Computed values

Ag2MnP2S6 (C2/c, No. 15) by r2SCAN+rVV10 => elastic constant (C44) 6.9 GPa, elastic constant (C55) 8.3 GPa, elastic constant (C66) 31.1 GPa, elastic constant (C15) -0.6 GPa, elastic constant (C25) 0.1 GPa, elastic constant (C35) 1.0 GPa
Sr2FeO4 (P2_1/c, No. 14) by r2SCAN+U => hole mass (along b) 11 m_e, hole mass (at 6° from a) 12 m_e
La5Au4Zn (P4/mmm, No. 123) by r²SCAN => width of hyperbolic range 0.00 eV, mean interband ε2 from 800 to 2500 nm 29
SrV4O10 (Cm, No. 8) by r2SCAN+U => shear modulus 48.6 GPa, Young's modulus 125 GPa, Poisson ratio 0.29, density 3.90 g/cm³, hydrostatic bulk modulus 90.3 GPa, universal anisotropy index 0.75
AgBi2SbS5 (Cmc21) by r2SCAN+rVV10 => mean Bader basin volume (Ag) 20.8 Å³, mean Bader basin volume (Bi) 23.8 Å³, mean Bader basin volume (Sb) 20.9 Å³, mean Bader basin volume (S) 26.2 Å³
Mg3In4 (Cmmm, No. 65) by r²SCAN => volume 23 Å³ per atom
CsLi2ErI6 (R-3, No. 148) by r2SCAN+rVV10 => distance to the next valence band 0.00 eV
SrNi6P2 (Cmmm, No. 65) by r²SCAN => log moment slope with log volume 0.37, hydrostatic bulk modulus 93.3 GPa